Calculated properties

Si: silicon with 1 B added and 3 Si removed, in charge state −1, structure 7b64a4 by our DFT code (PBEsol) => energy change from the start -0.89 eV
GaP doped to 10^18.95 cm⁻³ with beryllium and grown at 1000 °C with the anion chemical potential a fraction 0.45 of the way from the anion-poor to the anion-rich limit by VASP (PBEsol) => log10 of the hole concentration in cm⁻³ 18.95, acceptor level above the valence band maximum 0.0392 eV, supersaturation of the dopant -0.804 eV
Mg2SiS4 (Fd-3m, no. 227) by r2SCAN => total magnetic moment per atom 0.00 μB per atom
compound BCl3 at 200 degrees C by PySCF (B3LYP, small basis) => energy at the saddle point on the oxide surface 0.41 eV, energy of reaction on the oxide -0.56 eV, log10 of the selectivity ratio in favor of oxide -2.89, log₁₀ of the slower surface's fractional coverage θ_slow -2.41
CsLu4In5 (P4/mmm) by PBE => formation energy -0.29 eV atom⁻¹
Na3PO4 (R3c, no. 161) by diffusion Monte Carlo on cohesion (with LDA's fixed nodes, against r2SCAN) => ΔE_coh (DMC − DFT) 0.02 eV atom⁻¹
hydrogen at 155 °C in copper with 500 ppm added titanium by PBE => diffusion barrier 0.355 eV, trap binding energy E_b 0.177 eV
V_O3 (threefold site) adjacent to Ti in ZrO2 with Δμ(O) = −4 eV by VASP (PBEsol, Makov-Payne) => thermal ionisation energy of the first trapped electron 0.966 eV, structural relaxation energy associated with the first electron 0.847 eV, optical detrapping energy of the first captured electron 1.81 eV, correlation energy (U) 0.293 eV, binding energy E_b 0.485 eV
GaN: GaN with 1 F, 1 Mg and 2 H added, and 1 Ga and 1 N removed, in charge state +1, structure 4b3dda by r2SCAN => energy change from the start -2.16 eV
Mg4AsCl5 (C2/m, no. 12) by r2SCAN+rVV10 => mean atomic volume 21.7 Å^3/atom
Pd6Tl2H (Fm-3m, no. 225) by r2SCAN => mean atomic volume 14.9 Å^3/atom
Mg2Ni5CuB (P4/mmm, no. 123) by r2SCAN => formation energy -0.21 eV atom⁻¹
matlockite-type SrBrF (P4/nmm) by vdW-DF3-opt2 => mean atomic volume 21.5 Å^3/atom
Li3LaSb2 (P-3m1, no. 164), face: (0 0 1) by a learned potential, on slabs that it relaxed and DFT didn't => Wulff-averaged surface energy from slabs optimized by a machine learning interatomic potential without DFT relaxation 0.63 J/m2, fractional contribution of the dominant facet family to the Wulff surface area, using MLFF-relaxed rather than DFT-relaxed slabs 76 %, Wulff shape flatness (MLIP-relaxed slabs, no DFT relaxation) 1.19, Wulff shape elongation (MLIP-relaxed slabs, no DFT relaxation) 1, equilibrium morphology sphericity (slabs optimised by ML potential, not by DFT) 0.85, Wulff area fraction of {001} from slabs relaxed with a machine-learned potential and not with DFT 21 %
CsKMg2F6 (Fm-3m), gap: HSE06, wavelength: 589, thickness: 500 by r2SCAN with independent particles and HSE06's gap, at 589 nm => n at 589 nm (for ħω < direct E_g) 1.49, birefringence Δn at 589 nm for a photon energy below the direct gap 0.000
Cu3Au-type Pt3Pb by r2SCAN => calculated density 19.19 g/cm³, E_compound − E_competing phases 35 meV atom⁻¹, crystal binding energy relative to isolated atoms 5.08 eV atom⁻¹, D(E_F) 0.29 per eV per atom
CsRh4Pb4 (I4/m, no. 87), (100) surface plane, another cut by PBE => specific surface energy 0.46 J/m2
TiC/HfO2(1.8 nm)/SiO2(0.74 nm) MOS structure whose oxygen plane contains 1 N by PBEsol interface lineup with HSE06 oxide band edges => Φ_m,eff 3.84 eV
cation-first In4PAs3/AlGa3Sb4 interface with AlGa3Sb4 under +0.5% strain by our DFT code (LDA) (remark: positive if it keeps its carrier in the second material) => offset between the valence band maxima 0.381 eV, CBO -0.830 eV
30%-Al AlGaN with Si doping of 10^17.85/cm³ at a growth temperature of 900 °C and a relative chemical potential Δμ(N) of −1 eV by VASP (PBEsol, Makov-Payne) => common logarithm of the number of conduction electrons per cubic centimetre 17.69, log10 of the cation vacancy concentration in cm⁻³, including vacancies in complexes 2.567, supersaturation of the n-type dopant -0.890 eV
MgZr2N3 (Immm, no. 71) by r2SCAN => formation energy -1.73 eV atom⁻¹
Li2PdSi3 (P63/mmc) by r2SCAN => formation energy -0.39 eV atom⁻¹
Ba3Sc2O5Se (P4/mmm, no. 123) by an optimally tuned hybrid (PBE-based) => tuned percentage of short-range HF exchange 36.4 %, quadratic spread of the Wannier function used to tune the functional 3.03 Å²
La4Sn3Sb8 (C2/m, no. 12) by r2SCAN+rVV10 => mean atomic volume 30.0 Å^3/atom
NaLuTe2 (Fd-3m) by r2SCAN => mean atomic volume 30.4 Å^3/atom
K2PtH4 (P4_2/mnm, no. 136) by r2SCAN => total magnetic moment per atom 0.00 μB per atom
Ce2Ru2Al (Cmce, no. 64) by r2SCAN (remark: the magnetic order is undecided) => total magnetic moment per atom 0.09 μB per atom
La3PtGe2 (Pnma, no. 62) by r2SCAN => calculated density 7.69 g/cm³, crystal binding energy relative to isolated atoms 5.25 eV atom⁻¹
K2Tl2OBr2 (I4/mmm, no. 139) by rev-vdW-DF2 => calculated minimum direct energy gap 2.31 eV
RbI5 (Cc) by r2SCAN+rVV10 => mean atomic volume 44.5 Å^3/atom
NbS3-V (P2_1/m, no. 11) by PBE => mean atomic volume 20.5 Å^3/atom
ScZr2Po6 (P-31m, no. 162), (0001) surface plane by r2SCAN+rVV10 => specific surface energy 0.19 J/m2